MnPS₃ in C2/m, monoclinic; r²SCAN+rVV10; hole density of states mass: 4.5 m_e; effective density of valence states at 300 K: 2.4e+20 per cm³; distance to the next valence band of its spin: 0.12 eV
C₇H₁₄ClN₁₀NdO₆ in P1̄, triclinic; r²SCAN+rVV10; hole density of states mass: 14 m_e; effective density of valence states at 300 K: 1.3e+21 per cm³; distance to the next valence band: 0.02 eV
TlBr₃ in C2/m, monoclinic; r²SCAN+rVV10; hole density of states mass: 5.1 m_e; effective density of valence states at 300 K: 2.9e+20 per cm³; distance to the next valence band: 0.00 eV
PoCl₃F in C2/m, monoclinic; r²SCAN+rVV10; hole density of states mass: 7.3 m_e; effective density of valence states at 300 K: 4.9e+20 per cm³; distance to the next valence band: 0.12 eV
GeP in Cmc2₁, orthorhombic; r²SCAN+rVV10; hole density of states mass: 1.1 m_e; effective density of valence states at 300 K: 2.7e+19 per cm³; distance to the next valence band: 0.28 eV
C₃H₆CdO₆ in C2/c, monoclinic; r²SCAN+rVV10; hole density of states mass: 9.0 m_e; effective density of valence states at 300 K: 6.8e+20 per cm³; distance to the next valence band: 0.00 eV
VSbO₂F₆ in P1̄, triclinic; r²SCAN+rVV10; hole density of states mass: 19 m_e; effective density of valence states at 300 K: 2.1e+21 per cm³; distance to the next valence band: 0.19 eV
V₃SCl₇ in Cm, monoclinic; r²SCAN+U+rVV10; hole density of states mass: 8.1 m_e; effective density of valence states at 300 K: 5.8e+20 per cm³; distance to the next valence band of its spin: 0.04 eV
Mn₂VBr₆ in C2/m, monoclinic; r²SCAN+U+rVV10; hole density of states mass: 5.3 m_e; effective density of valence states at 300 K: 3e+20 per cm³; distance to the next valence band of its spin: 0.08 eV
CsN₂H₅S₂O₆ in P2₁2₁2₁, orthorhombic; r²SCAN+rVV10; hole density of states mass: 7.6 m_e; effective density of valence states at 300 K: 5.2e+20 per cm³; distance to the next valence band: 0.00 eV
GaHTe in Cm; r²SCAN+rVV10; hole density of states mass: 3.0 m_e; effective density of valence states at 300 K: 1.3e+20 per cm³; distance to the next valence band: 0.41 eV
CoPtCl₆ in C2/c, monoclinic; r²SCAN+U+rVV10; hole density of states mass: 9.6 m_e; effective density of valence states at 300 K: 7.5e+20 per cm³; distance to the next valence band of its spin: 0.01 eV
I₂O₅ in P2₁/c, monoclinic; r2SCAN meta-GGA; hole density of states mass: 8.1 m_e; effective density of valence states at 300 K: 5.8e+20 per cm³; distance to the next valence band: 0.00 eV
Bi₂Te₃ in Pnma, orthorhombic; r²SCAN+rVV10; hole density of states mass: 1.5 m_e; effective density of valence states at 300 K: 4.5e+19 per cm³; distance to the next valence band: 0.00 eV
ZnBrF in P2₁/c, monoclinic; r²SCAN+rVV10; hole density of states mass: 6.8 m_e; effective density of valence states at 300 K: 4.4e+20 per cm³; distance to the next valence band: 0.00 eV
C4H6Ag2Mo4N6O13 in P-1; r²SCAN+rVV10; hole density of states mass: 8.2 m_e; effective density of valence states at 300 K: 5.9e+20 per cm³; distance to the next valence band: 0.11 eV